DFT results

SevenNet-0 (machine-learned potential) run on SrIr₃Zn₂ [P6/mmm, #191] finished: wavenumber of the lowest-lying optical phonon at the Brillouin zone centre (negative if imaginary) = -40.59 1/cm
PET-MAD-S 1.6 (machine-learned potential) run on Ba2MgZnAs4 [I-4m2] finished: wavenumber of the lowest-lying optical phonon at the Brillouin zone centre (negative if imaginary) = -237.6 1/cm
MACE-MPA-0 (machine-learned potential) run on Sc₆RuSe₂ [P6̄2m, #189] finished: wavenumber of the lowest-lying optical phonon at the Brillouin zone centre (negative if imaginary) = 51.43 1/cm
PET-OMat-S (machine-learned potential) run on Cr₃Pb₃STe₅ [Cm, #8] finished: wavenumber of the lowest-lying optical phonon at the Brillouin zone centre (negative if imaginary) = 23.10 1/cm
PBEsol run on Ni₆Ga₂In [C2/m, #12] finished: wavenumber of the lowest-lying optical phonon at the Brillouin zone centre (negative if imaginary) = -63.56 1/cm
PBEsol run on Mg₂CoZn₃ [R3̄m, #166] finished: wavenumber of the lowest-lying optical phonon at the Brillouin zone centre (negative if imaginary) = 92.57 1/cm
rVV10 run on C₄HClN₂S₂ [P2₁/c, #14] finished: wavenumber of the lowest-lying optical phonon at the Brillouin zone centre (negative if imaginary) = 28.95 1/cm
PBEsol run on Cd3Be2Se4Te [R3m] finished: wavenumber of the lowest-lying optical phonon at the Brillouin zone centre (negative if imaginary) = 24.03 1/cm
PET-MAD-S 1.6 (machine-learned potential) run on Cs2Na2HgSb2 [R-3m] finished: wavenumber of the lowest-lying optical phonon at the Brillouin zone centre (negative if imaginary) = 17.72 1/cm
MACE-MPA-0 (machine-learned potential) run on Ti₅Mo₆Cu [Immm, #71] finished: wavenumber of the lowest-lying optical phonon at the Brillouin zone centre (negative if imaginary) = 50.88 1/cm
SevenNet-0 (machine-learned potential) run on Pb3Ge2Sn [I-4m2] finished: wavenumber of the lowest-lying optical phonon at the Brillouin zone centre (negative if imaginary) = 14.15 1/cm
r2SCAN run on NbVO₄ [Pmn2₁, #31] finished: wavenumber of the lowest-lying optical phonon at the Brillouin zone centre (negative if imaginary) = 34.45 1/cm
PBEsol run on PbMgF₄ [Cmcm, #63] finished: wavenumber of the lowest-lying optical phonon at the Brillouin zone centre (negative if imaginary) = -95.75 1/cm
MACE-MPA-0 (machine-learned potential) run on ScFe₂Ga₄ [I4/mmm, #139] finished: wavenumber of the lowest-lying optical phonon at the Brillouin zone centre (negative if imaginary) = 94.21 1/cm
PBEsol run on Ti₂WC₂ [P4/mbm, #127] finished: wavenumber of the lowest-lying optical phonon at the Brillouin zone centre (negative if imaginary) = 156.9 1/cm
r2SCAN+rVV10 run on C₁₀H₂₄N₂NiO₆ [C2, #5], at p = 3 GPa finished: wavenumber of the lowest-lying optical phonon at the Brillouin zone centre (negative if imaginary) = -53.47 1/cm
PBEsol run on Hf4Fe3Co [P4/mmm] finished: wavenumber of the lowest-lying optical phonon at the Brillouin zone centre (negative if imaginary) = 55.94 1/cm
MACE-MPA-0 (machine-learned potential) run on Hf7Si [I4/mmm] finished: wavenumber of the lowest-lying optical phonon at the Brillouin zone centre (negative if imaginary) = -67.64 1/cm
PBEsol run on monoclinic hafnium oxide, (001) in-plane biaxial strain of -2.25%, no out-of-plane cell relaxation finished: wavenumber of the lowest-lying optical phonon at the Brillouin zone centre (negative if imaginary) = 121.8 1/cm, average electronic part of the relative permittivity = 4.925, directionally averaged long-wavelength refractive index = 2.219 [measured: HfO2 (monoclinic, P21/c): refractive index 1.88 (film, at 630 nm, sputtered 120 min, 410 nm thick, spectrophotometry); unstrained HfO2 (phase not stated): electronic permittivity 4 (from refractive index squared)]
MACE-MPA-0 (machine-learned potential) run on BaGaO₃ [Pm3̄m, #221] finished: wavenumber of the lowest-lying optical phonon at the Brillouin zone centre (negative if imaginary) = 145.6 1/cm
PET-OMat-S+D3(BJ) (machine-learned potential) run on C3H9In [P42/n], at 3 GPa finished: wavenumber of the lowest-lying optical phonon at the Brillouin zone centre (negative if imaginary) = -126.1 1/cm
rVV10 run on C₂H₅F₆N₂Bi [P2₁/c, #14] finished: wavenumber of the lowest-lying optical phonon at the Brillouin zone centre (negative if imaginary) = 28.78 1/cm
PET-MAD-S 1.6 (machine-learned potential) run on RhPS [Pmn21] finished: wavenumber of the lowest-lying optical phonon at the Brillouin zone centre (negative if imaginary) = 152.6 1/cm
PBEsol run on CaBi₂HfO₆ [R3, #146] finished: wavenumber of the lowest-lying optical phonon at the Brillouin zone centre (negative if imaginary) = 76.15 1/cm, average electronic part of the relative permittivity = 5.657, directionally averaged long-wavelength refractive index = 2.378, refractive index difference ne − no = -0.070